First-principles data

formula & case & method & remark & result \\
\hline
V_N–2H complex near the Al2O3/GaN(0001) interface & 0.9 Å into the GaN from its (000-1) nitrogen-face interface with Al2O3 (interface 2) & HSE06 & one site in one model; this method missed its lab check & transition level above valence band of GaN (+3/+1) 2.33 eV \\
N dangling bond (backed by two Si) with added F near the interface of Si3N4 on the polar faces of GaN & 2.5 Å deep in a-Si3N4 on N-face GaN (000-1), interface 2 & HSE06 & one site in one model; a lower structure may be missing; the passivant doesn't stay bonded at the defect; the defect moves or rebonds away from this site; this method missed its lab check & transition level above valence band of GaN (+1/0) 2.34 eV \\
a Ga vacancy near the interface of SiO2 on the polar faces of GaN & 5.9 Å into the GaN from interface 1, the Ga face, (0001), of GaN against SiO2, at a site bonded to 4 N & HSE06 & one site in one model; a metastable level; the defect moves or rebonds away from this site; a broken-symmetry spin state; this method missed its lab check & transition level above valence band of GaN (+2/+1) 1.01 eV; transition level below conduction band of GaN (+2/+1) 2.21 eV; transition level above valence band of amorphous SiO2 (+2/+1) 2.02 eV; transition level below conduction band of amorphous SiO2 (+2/+1) 5.45 eV \\
a Ga dangling bond (backed by three N) with added NH2 near the interface of Al2SiO5 on GaN(0001) & 0.8 Å into the GaN from interface 1, the Ga face, (0001), of GaN against Al2SiO5 & HSE06 & one site in one model; a metastable level; a lower structure may be missing; the passivant also bonds to other atoms; its depth differs with its charge; this method missed its lab check & transition level above valence band of GaN (+2/+1) 1.19 eV; transition level above valence band of GaN (+1/0) 0.34 eV \\
N vacancy near the interface of pseudomorphic Al0.5Ga0.5N on GaN(0001) & 3.6 Å inside GaN from its N-polar (000-1) interface with Al0.5Ga0.5N (interface 2), bonded to 4 Ga & TASK & one site in one model; the same calculation in HSE06 missed its lab check & transition level above valence band of GaN (+1/0) 2.68 eV; transition level above valence band of GaN (0/-1) 2.73 eV \\